Relaxed structures from a DFT study of an interstitial O at the 180° domain wall on (100) in polar orthorhombic (Pca21) HfO2

They can include metastable forms and reference structures, such as a clean host or a free molecule. Learned potentials proposed many of the starting structures, and made any amorphous part.

The defect with the wall at one place (Hf64O129, charge -2), relaxed in r2SCAN+rVV10:
193
Lattice="5.0433 5.0175 0 -5.0433 5.0175 0 -0.0796 -0.0986 41.7542" pbc="T T T"
Hf 0.08 4.926 0.146
Hf 0.081 9.943 0.145
O -2.796 5.775 0.619
O 2.246 5.776 0.62
O -1.261 3.393 1.265
O -1.261 8.411 1.266
O 1.26 3.594 1.368
O 1.26 8.612 1.367
O -0.481 0.776 1.951
O -0.481 5.794 1.952
Hf -2.418 4.879 2.421
Hf 2.625 4.879 2.421
Hf 0.053 2.558 2.76
Hf 0.053 7.576 2.76
O -3.094 6.616 3.246
O 1.95 6.616 3.246
O -1.182 3.933 3.853
O 3.861 3.933 3.853
O -3.71 3.918 3.978
O 1.334 3.918 3.978
O -0.601 1.579 4.531
O -0.601 6.597 4.531
Hf -2.45 2.552 5.029
Hf -2.45 7.57 5.029
Hf 0.075 4.878 5.377
Hf 0.075 9.896 5.377
O -3.121 5.854 5.88
O 1.922 5.854 5.88
O -1.187 3.506 6.441
O -1.187 8.524 6.441
O 1.334 3.509 6.586
O 1.334 8.527 6.586
O -0.599 0.837 7.143
O -0.599 5.854 7.143
Hf -2.447 4.879 7.65
Hf 2.597 4.879 7.65
Hf 0.077 2.552 7.995
Hf 0.077 7.569 7.995
O -3.115 6.599 8.49
O 1.928 6.599 8.49
O -1.184 3.922 9.046
O 3.859 3.923 9.046
O -3.707 3.926 9.186
O 1.337 3.925 9.186
O -0.583 1.585 9.767
O -0.584 6.602 9.767
Hf -2.443 2.556 10.269
Hf -2.443 7.574 10.269
Hf 0.087 4.88 10.613
Hf 0.087 9.898 10.613
O -3.083 5.827 11.077
O 1.961 5.827 11.077
O -1.188 3.531 11.655
O -1.188 8.548 11.655
O 1.332 3.487 11.767
O 1.332 8.505 11.767
O -0.49 0.795 12.427
O -0.49 5.813 12.426
Hf -2.446 4.889 12.88
Hf 2.597 4.889 12.881
Hf 0.118 2.57 13.21
Hf 0.117 7.587 13.211
O -2.814 6.734 13.575
O 2.228 6.734 13.575
O -1.283 3.789 14.313
O 3.76 3.789 14.313
O -3.806 4.128 14.321
O 1.237 4.128 14.322
O 0.242 1.709 15.056
O 0.24 6.726 15.056
Hf 2.373 2.563 15.489
Hf 2.373 7.581 15.49
Hf -0.122 4.885 15.822
Hf -0.121 9.904 15.822
O -2.077 5.798 16.197
O 2.967 5.797 16.195
O 1.142 3.472 16.877
O 1.142 8.49 16.875
O -1.38 3.525 16.975
O -1.381 8.543 16.975
O 0.519 5.824 17.549
O 0.516 0.807 17.551
Hf -2.656 4.862 18.091
Hf 2.387 4.862 18.089
Hf -0.131 2.541 18.436
Hf -0.132 7.562 18.433
O -1.992 6.597 18.86
O 3.052 6.596 18.853
O -3.915 3.925 19.453
O 1.131 3.924 19.458
O -1.394 3.905 19.59
O 3.654 3.908 19.595
O 0.54 1.569 20.144
O 0.543 6.582 20.13
Hf 2.392 2.556 20.715
Hf 2.385 7.559 20.705
Hf -0.13 4.878 21.051
Hf 4.904 4.881 21.066
O 3.062 5.84 21.487
O -1.981 5.854 21.501
O 1.118 8.507 22.041
O 1.134 3.502 22.062
O -1.404 3.515 22.191
O -1.397 8.52 22.214
O 0.528 5.829 22.738
O 0.546 0.842 22.771
Hf -2.663 4.846 23.323
Hf 2.401 4.866 23.37
Hf -0.151 2.572 23.655
Hf -0.155 7.524 23.683
O 3.03 6.64 24.055
O -2.022 6.571 24.155
O -3.928 3.841 24.605
O 1.183 3.871 24.705
O 3.679 3.902 24.824
O -1.363 4.001 24.823
O 0.663 6.486 25.291
O 0.23 1.72 25.414
Hf -2.643 2.596 25.898
Hf 2.333 2.328 25.999
Hf 0.001 4.838 26.317
Hf 4.888 4.898 26.274
O -3.191 5.378 26.436
O 3 5.899 26.747
O -1.246 6.304 27.064
O 1.138 3.352 27.382
O 1.039 8.289 27.354
O -1.406 3.574 27.452
O 3.61 3.615 27.452
O 0.707 5.678 28.122
O 0.228 0.724 28.217
Hf -2.817 4.881 28.398
Hf 2.489 4.885 28.56
Hf -0.292 7.353 28.673
Hf -0.168 2.573 28.901
O -2.199 6.556 29.391
O 3.035 6.624 29.426
O -3.909 3.948 29.955
O 1.149 3.919 29.993
O 3.656 3.837 30.102
O -1.392 3.929 30.095
O 0.45 6.595 30.614
O 0.464 1.617 30.729
Hf 2.352 2.534 31.132
Hf -2.718 2.577 31.077
Hf -0.142 4.869 31.446
Hf 4.89 4.852 31.416
O -2.001 5.846 32.027
O 3 5.842 31.995
O 1.106 3.506 32.592
O 1.093 8.523 32.569
O -1.426 3.49 32.711
O -1.417 8.519 32.719
O 0.511 0.819 33.286
O 0.516 5.854 33.275
Hf -2.681 4.877 33.718
Hf 2.369 4.891 33.709
Hf -0.153 2.549 34.061
Hf -0.155 7.572 34.069
O -1.999 6.582 34.638
O 3.045 6.587 34.638
O -3.932 3.91 35.182
O 1.11 3.916 35.182
O -1.413 3.928 35.322
O 3.632 3.927 35.325
O 0.522 1.577 35.899
O 0.522 6.594 35.899
Hf -2.672 2.545 36.339
Hf 2.369 2.547 36.337
Hf -0.143 4.868 36.685
Hf 4.899 4.87 36.687
O -1.992 5.855 37.248
O 3.053 5.854 37.249
O 1.115 3.513 37.796
O 1.115 8.532 37.794
O -1.413 3.489 37.913
O -1.413 8.507 37.914
O 0.502 0.809 38.533
O 0.503 5.826 38.532
Hf -2.648 4.874 38.954
Hf 2.394 4.873 38.955
Hf -0.168 2.551 39.297
Hf -0.168 7.568 39.297
O -2.098 6.643 39.827
O 2.945 6.642 39.827
O -3.858 3.845 40.403
O 1.185 3.845 40.404
O -1.34 4.028 40.508
O 3.703 4.028 40.509
O 0.229 1.663 41.154
O 0.228 6.681 41.153
Hf -2.675 2.511 41.57
Hf 2.369 2.511 41.571

The defect with the wall at one place (Hf64O129, charge -2), relaxed in r2SCAN+rVV10:
193
Lattice="5.0433 5.0175 0 -5.0433 5.0175 0 -0.0796 -0.0986 41.7542" pbc="T T T"
Hf 0.093 4.921 0.166
Hf 0.093 9.939 0.165
O -2.808 5.768 0.593
O 2.236 5.768 0.593
O -1.245 3.401 1.238
O -1.245 8.418 1.238
O 1.273 3.588 1.344
O 1.273 8.605 1.343
O -0.485 0.785 1.919
O -0.485 5.803 1.919
Hf -2.417 4.88 2.439
Hf 2.627 4.88 2.439
Hf 0.061 2.558 2.78
Hf 0.061 7.576 2.78
O -3.091 6.62 3.214
O 1.951 6.62 3.214
O -1.176 3.94 3.831
O 3.867 3.94 3.832
O -3.704 3.916 3.952
O 1.339 3.916 3.953
O -0.601 1.576 4.495
O -0.602 6.594 4.496
Hf -2.448 2.559 5.049
Hf -2.448 7.576 5.049
Hf 0.079 4.885 5.397
Hf 0.079 9.901 5.397
O -3.121 5.856 5.849
O 1.924 5.855 5.847
O -1.183 3.504 6.419
O -1.184 8.521 6.421
O 1.338 3.518 6.567
O 1.337 8.535 6.566
O -0.605 0.847 7.102
O -0.603 5.864 7.104
Hf -2.446 4.879 7.674
Hf 2.598 4.878 7.671
Hf 0.079 2.551 8.016
Hf 0.078 7.566 8.019
O -3.122 6.597 8.47
O 1.92 6.596 8.463
O -1.179 3.932 9.022
O 3.861 3.93 9.027
O -3.701 3.917 9.176
O 1.337 3.92 9.182
O -0.605 1.568 9.707
O -0.602 6.59 9.722
Hf -2.441 2.552 10.29
Hf -2.448 7.584 10.3
Hf 0.087 4.893 10.649
Hf 0.078 9.907 10.634
O -3.12 5.868 11.094
O 1.923 5.854 11.079
O -1.169 3.504 11.621
O -1.185 8.533 11.641
O 1.345 3.514 11.801
O 1.352 8.544 11.777
O -0.584 0.826 12.321
O -0.602 5.873 12.354
Hf -2.434 4.858 12.908
Hf 2.589 4.879 12.956
Hf 0.097 7.601 13.239
Hf 0.102 2.517 13.268
O 1.959 6.651 13.643
O -3.077 6.582 13.742
O -1.168 3.853 14.188
O 3.807 3.881 14.289
O 1.311 3.913 14.41
O -3.734 4.013 14.408
O -0.717 1.479 14.875
O -0.284 6.748 14.998
Hf -2.454 2.608 15.483
Hf -2.387 7.358 15.585
Hf 0.102 4.91 15.859
Hf -0.054 9.867 15.902
O -1.907 5.39 16.021
O 1.99 5.911 16.333
O 1.192 1.299 16.648
O -1.092 3.284 16.938
O 1.38 3.627 17.036
O -1.191 8.382 16.966
O 1.352 8.603 17.037
O 4.284 5.69 17.709
O -0.282 5.753 17.803
Hf -2.281 4.892 17.983
Hf 2.501 4.898 18.144
Hf 0.238 2.349 18.259
Hf 0.113 7.603 18.485
O -2.896 6.57 18.973
O 1.954 6.638 19.009
O -1.188 3.958 19.539
O 3.84 3.93 19.579
O 1.332 3.85 19.682
O -3.707 3.944 19.674
O -0.5 1.591 20.206
O -0.515 6.647 20.321
Hf -2.382 2.589 20.661
Hf -2.407 7.564 20.716
Hf -4.954 4.879 21.031
Hf 0.101 4.862 21.001
O 1.997 5.847 21.573
O -3.088 5.851 21.606
O -1.149 3.518 22.155
O -1.162 8.535 22.178
O 1.36 3.51 22.289
O 1.369 8.515 22.279
O -0.554 0.837 22.884
O -0.55 5.838 22.895
Hf -2.417 4.886 23.3
Hf 2.619 4.899 23.292
Hf 0.104 7.583 23.643
Hf 0.106 2.571 23.651
O -3.067 6.623 24.191
O 1.977 6.628 24.19
O -1.175 3.903 24.773
O 3.87 3.909 24.774
O -3.696 3.96 24.865
O 1.346 3.961 24.869
O -0.477 1.634 25.55
O -0.475 6.653 25.549
Hf -2.435 2.545 25.914
Hf -2.432 7.566 25.911
Hf -4.933 4.865 26.244
Hf 0.111 4.867 26.246
O -2.793 5.725 26.689
O 2.245 5.724 26.69
O 1.248 3.303 27.423
O -1.276 3.639 27.434
O 1.247 8.32 27.422
O -1.276 8.658 27.435
O 0.257 0.696 28.169
O 0.255 5.713 28.171
Hf -2.68 4.86 28.524
Hf 2.363 4.859 28.526
Hf -0.114 2.54 28.854
Hf -0.115 7.559 28.855
O -2.072 6.633 29.323
O 2.972 6.632 29.322
O -3.895 3.942 29.978
O 1.149 3.941 29.978
O -1.375 3.899 30.092
O 3.668 3.899 30.092
O 0.519 1.603 30.671
O 0.519 6.62 30.671
Hf -2.651 2.549 31.123
Hf 2.392 2.548 31.123
Hf -0.122 4.873 31.467
Hf -0.122 9.891 31.467
O -1.982 5.846 31.983
O 3.062 5.846 31.983
O 1.14 3.505 32.56
O 1.141 8.522 32.56
O -1.383 3.506 32.7
O -1.383 8.524 32.701
O 0.548 0.83 33.259
O 0.548 5.848 33.259
Hf -2.645 4.879 33.741
Hf 2.398 4.879 33.741
Hf -0.122 2.551 34.087
Hf -0.122 7.568 34.087
O -1.97 6.592 34.607
O 3.073 6.592 34.607
O -3.904 3.92 35.16
O 1.139 3.92 35.16
O -1.383 3.924 35.305
O 3.66 3.924 35.305
O 0.55 1.576 35.87
O 0.55 6.594 35.87
Hf -2.647 2.551 36.359
Hf 2.397 2.551 36.359
Hf -0.122 4.877 36.708
Hf -0.122 9.895 36.708
O -1.972 5.852 37.219
O 3.072 5.852 37.219
O 1.136 3.513 37.769
O 1.135 8.531 37.769
O -1.392 3.496 37.893
O -1.393 8.514 37.893
O 0.519 0.813 38.503
O 0.519 5.831 38.503
Hf -2.63 4.872 38.976
Hf 2.413 4.872 38.976
Hf -0.158 2.551 39.315
Hf -0.158 7.568 39.315
O -2.094 6.653 39.797
O 2.949 6.653 39.797
O -3.84 3.838 40.378
O 1.203 3.838 40.378
O -1.32 4.036 40.481
O 3.723 4.035 40.481
O 0.222 1.658 41.128
O 0.222 6.675 41.128
Hf -2.663 2.506 41.59
Hf 2.38 2.506 41.59

The defect with the wall at one place (Hf64O129, charge -2), relaxed in r2SCAN+rVV10:
193
Lattice="5.0433 5.0175 0 -5.0433 5.0175 0 -0.0796 -0.0986 41.7542" pbc="T T T"
Hf 0.082 4.921 0.157
Hf 0.082 9.939 0.157
O -2.807 5.769 0.607
O 2.236 5.77 0.607
O -1.257 3.395 1.253
O -1.257 8.413 1.253
O 1.262 3.589 1.357
O 1.262 8.606 1.357
O -0.487 0.779 1.937
O -0.487 5.796 1.937
Hf -2.422 4.878 2.432
Hf 2.622 4.878 2.432
Hf 0.053 2.556 2.772
Hf 0.053 7.574 2.772
O -3.096 6.617 3.231
O 1.947 6.617 3.231
O -1.183 3.935 3.843
O 3.86 3.935 3.843
O -3.711 3.915 3.966
O 1.333 3.915 3.966
O -0.604 1.576 4.515
O -0.604 6.594 4.515
Hf -2.452 2.554 5.04
Hf -2.452 7.572 5.04
Hf 0.074 4.88 5.388
Hf 0.074 9.897 5.388
O -3.122 5.852 5.864
O 1.922 5.852 5.864
O -1.188 3.504 6.431
O -1.188 8.521 6.431
O 1.333 3.511 6.575
O 1.333 8.529 6.575
O -0.6 0.839 7.127
O -0.6 5.856 7.127
Hf -2.448 4.877 7.661
Hf 2.595 4.877 7.661
Hf 0.078 2.55 8.007
Hf 0.078 7.567 8.007
O -3.114 6.6 8.475
O 1.929 6.601 8.474
O -1.184 3.925 9.035
O 3.86 3.925 9.036
O -3.707 3.924 9.176
O 1.336 3.923 9.176
O -0.583 1.582 9.751
O -0.584 6.6 9.751
Hf -2.443 2.558 10.281
Hf -2.443 7.575 10.281
Hf -4.954 4.884 10.625
Hf 0.089 4.883 10.627
O -3.081 5.826 11.065
O 1.966 5.824 11.062
O -1.187 3.529 11.644
O -1.188 8.548 11.645
O 1.332 3.487 11.76
O 1.331 8.506 11.757
O -0.487 0.799 12.415
O -0.486 5.816 12.412
Hf -2.447 4.887 12.895
Hf 2.597 4.888 12.893
Hf 0.125 2.569 13.227
Hf 0.119 7.591 13.223
O -2.808 6.734 13.57
O 2.223 6.733 13.562
O -1.286 3.784 14.301
O 3.763 3.795 14.307
O -3.809 4.129 14.312
O 1.237 4.126 14.312
O 0.235 6.719 15.044
O 0.246 1.707 15.057
Hf 2.382 2.569 15.507
Hf 2.369 7.568 15.499
Hf -0.12 4.882 15.831
Hf 4.918 4.887 15.848
O -2.08 5.804 16.205
O 2.968 5.787 16.185
O 1.151 3.478 16.873
O 1.13 8.481 16.855
O -1.392 3.528 16.952
O -1.383 8.533 16.978
O 0.496 5.793 17.541
O 0.516 0.811 17.573
Hf -2.666 4.838 18.097
Hf 2.397 4.853 18.142
Hf -0.15 2.571 18.425
Hf -0.148 7.524 18.456
O 3.017 6.645 18.794
O -2.034 6.577 18.903
O -3.925 3.842 19.392
O 1.188 3.868 19.491
O 3.682 3.896 19.591
O -1.362 3.999 19.591
O 0.665 6.486 20.064
O 0.212 1.723 20.19
Hf -2.639 2.589 20.666
Hf 2.334 2.33 20.767
Hf 4.889 4.896 21.043
Hf 0.004 4.834 21.089
O -3.193 5.389 21.207
O 2.994 5.888 21.51
O -1.242 6.304 21.828
O 1.045 8.287 22.123
O 1.141 3.345 22.156
O -1.405 3.573 22.22
O 3.613 3.612 22.219
O 0.708 5.673 22.893
O 0.223 0.718 22.987
Hf -2.817 4.878 23.166
Hf 2.49 4.88 23.329
Hf -0.289 7.35 23.441
Hf -0.168 2.569 23.67
O -2.197 6.552 24.159
O 3.034 6.621 24.193
O -3.909 3.945 24.723
O 1.15 3.916 24.763
O 3.657 3.832 24.871
O -1.391 3.924 24.865
O 0.45 6.592 25.383
O 0.465 1.613 25.496
Hf 2.325 7.591 25.846
Hf 2.352 2.531 25.901
Hf -0.142 4.866 26.214
Hf -0.153 9.867 26.185
O -2 5.844 26.797
O 3.001 5.84 26.764
O 1.093 8.519 27.337
O 1.106 3.502 27.36
O -1.427 3.488 27.482
O -1.418 8.518 27.49
O 0.517 5.852 28.041
O 0.512 0.816 28.052
Hf -2.682 4.874 28.488
Hf 2.367 4.888 28.479
Hf -0.152 2.545 28.83
Hf -0.155 7.568 28.837
O -1.996 6.577 29.409
O 3.047 6.581 29.409
O -3.934 3.907 29.95
O 1.109 3.914 29.951
O -1.415 3.92 30.098
O 3.63 3.92 30.101
O 0.526 1.572 30.659
O 0.526 6.589 30.659
Hf -2.673 2.54 31.111
Hf 2.368 2.542 31.109
Hf -0.145 4.868 31.453
Hf 4.897 4.87 31.455
O -1.989 5.857 32.021
O 3.056 5.856 32.022
O 1.114 3.507 32.561
O 1.114 8.526 32.56
O -1.408 3.498 32.709
O -1.408 8.516 32.71
O 0.531 0.83 33.27
O 0.532 5.848 33.269
Hf -2.666 4.879 33.731
Hf 2.377 4.878 33.732
Hf -0.144 2.549 34.077
Hf -0.143 7.566 34.076
O -1.985 6.584 34.631
O 3.058 6.584 34.63
O -3.925 3.911 35.17
O 1.118 3.911 35.171
O -1.404 3.924 35.316
O 3.639 3.923 35.317
O 0.533 1.572 35.885
O 0.533 6.59 35.885
Hf -2.666 2.546 36.351
Hf 2.378 2.545 36.351
Hf -0.139 4.871 36.699
Hf 4.904 4.871 36.699
O -1.986 5.851 37.237
O 3.058 5.851 37.237
O 1.119 3.512 37.783
O 1.119 8.529 37.783
O -1.409 3.49 37.905
O -1.409 8.508 37.906
O 0.506 0.809 38.519
O 0.506 5.827 38.519
Hf -2.645 4.87 38.968
Hf 2.399 4.87 38.968
Hf -0.168 2.548 39.308
Hf -0.168 7.566 39.308
O -2.101 6.645 39.814
O 2.942 6.645 39.814
O -3.854 3.839 40.392
O 1.189 3.839 40.392
O -1.335 4.029 40.497
O 3.708 4.029 40.497
O 0.22 1.658 41.142
O 0.22 6.676 41.142
Hf -2.673 2.506 41.582
Hf 2.37 2.506 41.582

The defect with the wall at one place (Hf64O129, charge -2), relaxed in r2SCAN+rVV10:
193
Lattice="5.0433 5.0175 0 -5.0433 5.0175 0 -0.0796 -0.0986 41.7542" pbc="T T T"
Hf 0.08 4.917 0.158
Hf 0.08 9.935 0.158
O -2.811 5.765 0.608
O 2.232 5.765 0.608
O -1.261 3.389 1.253
O -1.261 8.407 1.253
O 1.258 3.584 1.358
O 1.258 8.601 1.358
O -0.492 0.773 1.937
O -0.492 5.791 1.937
Hf -2.425 4.871 2.432
Hf 2.618 4.871 2.432
Hf 0.05 2.55 2.772
Hf 0.049 7.568 2.772
O -3.101 6.609 3.232
O 1.942 6.609 3.232
O -1.187 3.927 3.844
O 3.856 3.927 3.844
O -3.714 3.907 3.967
O 1.329 3.907 3.967
O -0.609 1.568 4.514
O -0.609 6.585 4.514
Hf -2.457 2.545 5.04
Hf -2.456 7.562 5.04
Hf 0.069 4.871 5.388
Hf 0.069 9.889 5.388
O -3.129 5.845 5.866
O 1.915 5.845 5.866
O -1.193 3.494 6.432
O -1.193 8.511 6.432
O 1.329 3.503 6.578
O 1.329 8.521 6.578
O -0.61 0.83 7.122
O -0.61 5.848 7.122
Hf -2.453 4.867 7.662
Hf 2.59 4.867 7.663
Hf 0.07 2.538 8.007
Hf 0.07 7.555 8.007
O -3.128 6.585 8.479
O 1.916 6.585 8.479
O -1.19 3.914 9.037
O 3.854 3.914 9.038
O -3.712 3.909 9.186
O 1.331 3.909 9.185
O -0.604 1.56 9.734
O -0.605 6.578 9.734
Hf -2.451 2.542 10.283
Hf -2.452 7.56 10.283
Hf 0.077 4.871 10.629
Hf 0.078 9.889 10.629
O -3.116 5.835 11.087
O 1.928 5.835 11.085
O -1.184 3.494 11.645
O -1.185 8.512 11.647
O 1.334 3.494 11.788
O 1.336 8.514 11.789
O -0.585 0.82 12.361
O -0.585 5.84 12.36
Hf -2.443 4.859 12.906
Hf 2.599 4.857 12.902
Hf 0.087 7.556 13.248
Hf 0.089 2.531 13.252
O -3.079 6.61 13.678
O 1.963 6.609 13.674
O -1.188 3.885 14.255
O 3.856 3.894 14.261
O -3.713 3.935 14.373
O 1.334 3.926 14.368
O -0.488 1.595 15.032
O -0.485 6.622 15.018
Hf -2.458 2.515 15.516
Hf -2.442 7.557 15.516
Hf 0.12 4.848 15.841
Hf -4.913 4.847 15.864
O -2.802 5.71 16.189
O 2.207 5.696 16.195
O 1.249 3.307 16.93
O -1.294 3.617 16.905
O 1.222 8.3 16.91
O -1.282 8.647 16.929
O 0.266 0.71 17.688
O 0.169 5.685 17.656
Hf -2.661 4.837 18.121
Hf 2.394 4.85 18.163
Hf -0.136 2.568 18.437
Hf -0.133 7.525 18.471
O 2.962 6.682 18.746
O -2.128 6.624 18.869
O -3.912 3.863 19.42
O 1.2 3.895 19.522
O 3.692 3.881 19.587
O -1.355 4 19.595
O 0.664 6.509 20.079
O 0.169 1.763 20.23
Hf -2.628 2.596 20.668
Hf 2.336 2.354 20.777
Hf 4.892 4.908 21.04
Hf 0.01 4.842 21.097
O -3.199 5.423 21.215
O 2.978 5.878 21.496
O -1.237 6.313 21.826
O 1.058 8.301 22.128
O 1.148 3.356 22.173
O -1.402 3.585 22.223
O 3.62 3.619 22.216
O 0.71 5.682 22.901
O 0.211 0.721 22.992
Hf -2.816 4.889 23.165
Hf 2.495 4.887 23.331
Hf -0.283 7.359 23.439
Hf -0.166 2.576 23.677
O -2.196 6.564 24.158
O 3.03 6.633 24.19
O -3.905 3.957 24.728
O 1.154 3.927 24.769
O 3.66 3.842 24.871
O -1.388 3.933 24.867
O 0.449 6.604 25.386
O 0.466 1.623 25.498
Hf 2.326 7.6 25.848
Hf 2.357 2.539 25.902
Hf -0.138 4.875 26.216
Hf 4.894 4.856 26.187
O 3.002 5.846 26.764
O -2 5.85 26.798
O 1.095 8.525 27.34
O 1.109 3.507 27.363
O -1.424 3.495 27.483
O -1.415 8.525 27.49
O 0.519 5.858 28.044
O 0.513 0.822 28.053
Hf -2.68 4.88 28.489
Hf 2.37 4.894 28.479
Hf -0.15 2.551 28.831
Hf -0.153 7.574 28.839
O -1.994 6.583 29.41
O 3.049 6.587 29.41
O -3.932 3.913 29.952
O 1.111 3.919 29.953
O -1.413 3.925 30.099
O 3.632 3.925 30.101
O 0.527 1.577 30.66
O 0.527 6.594 30.66
Hf -2.671 2.544 31.112
Hf 2.37 2.547 31.11
Hf -0.144 4.872 31.454
Hf 4.898 4.874 31.456
O -1.988 5.86 32.022
O 3.057 5.859 32.023
O 1.115 3.511 32.563
O 1.115 8.529 32.561
O -1.407 3.501 32.71
O -1.407 8.519 32.711
O 0.532 0.833 33.272
O 0.533 5.851 33.27
Hf -2.666 4.881 33.731
Hf 2.377 4.88 33.733
Hf -0.143 2.551 34.077
Hf -0.143 7.568 34.077
O -1.985 6.586 34.631
O 3.058 6.586 34.631
O -3.925 3.912 35.171
O 1.118 3.913 35.172
O -1.404 3.925 35.317
O 3.639 3.925 35.317
O 0.533 1.573 35.886
O 0.532 6.59 35.886
Hf -2.666 2.546 36.351
Hf 2.377 2.546 36.352
Hf -0.14 4.872 36.699
Hf 4.904 4.871 36.699
O -1.986 5.85 37.238
O 3.057 5.85 37.238
O 1.118 3.511 37.783
O 1.118 8.528 37.783
O -1.41 3.489 37.906
O -1.41 8.507 37.906
O 0.505 0.808 38.52
O 0.505 5.825 38.52
Hf -2.646 4.868 38.968
Hf 2.397 4.868 38.968
Hf -0.17 2.547 39.308
Hf -0.17 7.564 39.309
O -2.102 6.643 39.815
O 2.941 6.643 39.815
O -3.856 3.836 40.392
O 1.187 3.836 40.392
O -1.337 4.027 40.497
O 3.706 4.027 40.498
O 0.219 1.655 41.142
O 0.219 6.672 41.142
Hf -2.677 2.502 41.582
Hf 2.367 2.502 41.582

The defect with the wall at one place (Hf64O129, charge -2), relaxed in r2SCAN+rVV10:
193
Lattice="5.0433 5.0175 0 -5.0433 5.0175 0 -0.0796 -0.0986 41.7542" pbc="T T T"
Hf 0.074 4.904 0.171
Hf 0.074 9.921 0.171
O -2.823 5.749 0.608
O 2.221 5.749 0.608
O -1.268 3.379 1.255
O -1.268 8.397 1.255
O 1.251 3.57 1.359
O 1.251 8.588 1.359
O -0.504 0.762 1.936
O -0.504 5.78 1.936
Hf -2.438 4.861 2.442
Hf 2.606 4.861 2.443
Hf 0.038 2.539 2.781
Hf 0.038 7.557 2.781
O -3.114 6.6 3.227
O 1.93 6.6 3.227
O -1.2 3.918 3.843
O 3.843 3.918 3.844
O -3.728 3.897 3.963
O 1.315 3.898 3.962
O -0.624 1.558 4.509
O -0.625 6.576 4.509
Hf -2.473 2.536 5.047
Hf -2.473 7.554 5.047
Hf 0.052 4.862 5.393
Hf 0.053 9.879 5.394
O -3.146 5.834 5.857
O 1.898 5.834 5.856
O -1.211 3.483 6.428
O -1.211 8.501 6.429
O 1.31 3.495 6.569
O 1.311 8.513 6.571
O -0.63 0.822 7.112
O -0.63 5.839 7.111
Hf -2.474 4.86 7.665
Hf 2.569 4.859 7.665
Hf 0.047 2.531 8.008
Hf 0.047 7.546 8.01
O -3.151 6.578 8.468
O 1.893 6.579 8.467
O -1.213 3.909 9.031
O 3.83 3.91 9.033
O -3.736 3.901 9.175
O 1.308 3.901 9.173
O -0.633 1.553 9.717
O -0.633 6.57 9.716
Hf -2.478 2.537 10.282
Hf -2.48 7.555 10.283
Hf 0.047 4.862 10.629
Hf 0.048 9.883 10.624
O -3.151 5.833 11.072
O 1.894 5.834 11.075
O -1.214 3.483 11.638
O -1.214 8.504 11.642
O 1.305 3.489 11.776
O 1.308 8.516 11.778
O -0.629 0.819 12.33
O -0.631 5.844 12.322
Hf -2.477 4.857 12.896
Hf 2.563 4.862 12.899
Hf 0.046 7.559 13.241
Hf 0.047 2.511 13.255
O -3.145 6.579 13.679
O 1.897 6.589 13.684
O -1.219 3.899 14.242
O 3.831 3.925 14.263
O -3.739 3.908 14.388
O 1.315 3.903 14.352
O -0.641 6.59 14.911
O -0.577 1.575 14.989
Hf 2.553 2.541 15.517
Hf -2.492 2.559 15.543
Hf 0.06 4.873 15.79
Hf 0.062 9.84 15.898
O 1.992 5.783 16.238
O -3.077 5.788 16.285
O 1.223 3.497 16.929
O -1.268 3.588 16.871
O -1.268 8.505 16.896
O 1.254 8.442 16.995
O -0.377 5.874 17.465
O -0.573 0.768 17.609
Hf 2.543 4.847 18.077
Hf -2.378 5.066 18.196
Hf -0.065 2.559 18.39
O 1.8 1.831 18.624
Hf 0.159 7.506 18.603
O 2.316 6.72 18.803
O -1.303 3.762 19.577
O 3.74 3.812 19.577
O -3.775 4.186 19.592
O 1.17 4.186 19.562
O -1.303 6.222 19.577
O 0.122 1.703 20.351
O 0.637 6.849 20.53
Hf 2.279 2.488 20.551
Hf -2.54 2.559 20.764
Hf -0.228 5.066 20.958
Hf -0.105 9.864 21.077
O 3.01 5.785 21.545
O -2.229 5.874 21.69
O 1.184 3.424 22.159
O 1.215 8.514 22.225
O -1.338 3.588 22.283
O -1.338 8.505 22.259
O 0.446 0.765 22.916
O 0.472 5.788 22.869
Hf 2.376 4.822 23.256
Hf -2.666 4.873 23.363
Hf -0.114 2.558 23.61
Hf -0.115 7.558 23.637
O -1.964 6.59 24.244
O 3.015 6.592 24.165
O -3.92 3.902 24.802
O 1.134 3.908 24.766
O -1.387 3.898 24.912
O 3.65 3.924 24.891
O 0.541 1.571 25.469
O 0.54 6.578 25.475
Hf 2.392 2.541 25.913
Hf 2.391 7.528 25.899
Hf -0.128 4.857 26.257
Hf -0.125 9.879 26.254
O -1.975 5.843 26.832
O 3.067 5.836 26.824
O 1.13 3.497 27.375
O 1.133 8.506 27.377
O -1.391 3.482 27.516
O -1.392 8.503 27.512
O 0.544 0.815 28.077
O 0.546 5.832 28.08
Hf -2.653 4.861 28.524
Hf 2.39 4.865 28.53
Hf -0.127 2.536 28.871
Hf -0.126 7.554 28.869
O -1.972 6.568 29.438
O 3.071 6.569 29.436
O -3.913 3.9 29.98
O 1.131 3.9 29.978
O -1.392 3.907 30.123
O 3.651 3.908 30.122
O 0.546 1.56 30.684
O 0.548 6.577 30.683
Hf -2.653 2.529 31.145
Hf 2.391 2.527 31.144
Hf -0.129 4.859 31.487
Hf -0.128 9.876 31.487
O -1.972 5.84 32.043
O 3.071 5.84 32.042
O 1.128 3.493 32.582
O 1.128 8.51 32.583
O -1.394 3.485 32.729
O -1.394 8.503 32.728
O 0.545 0.817 33.289
O 0.545 5.835 33.288
Hf -2.654 4.862 33.762
Hf 2.389 4.862 33.761
Hf -0.134 2.533 34.104
Hf -0.134 7.551 34.104
O -1.978 6.572 34.645
O 3.065 6.572 34.645
O -3.919 3.899 35.187
O 1.124 3.899 35.187
O -1.397 3.908 35.331
O 3.646 3.909 35.33
O 0.538 1.558 35.899
O 0.538 6.575 35.899
Hf -2.661 2.532 36.375
Hf 2.382 2.532 36.375
Hf -0.137 4.858 36.722
Hf -0.137 9.876 36.722
O -1.985 5.834 37.247
O 3.058 5.834 37.247
O 1.119 3.495 37.794
O 1.119 8.513 37.794
O -1.409 3.476 37.915
O -1.409 8.494 37.915
O 0.504 0.794 38.529
O 0.504 5.811 38.529
Hf -2.647 4.854 38.987
Hf 2.397 4.854 38.988
Hf -0.173 2.532 39.326
Hf -0.173 7.55 39.326
O -2.108 6.633 39.819
O 2.935 6.633 39.819
O -3.859 3.821 40.398
O 1.184 3.821 40.398
O -1.34 4.015 40.502
O 3.703 4.015 40.502
O 0.208 1.642 41.149
O 0.208 6.659 41.149
Hf 2.36 2.487 41.597
Hf 2.36 7.505 41.597
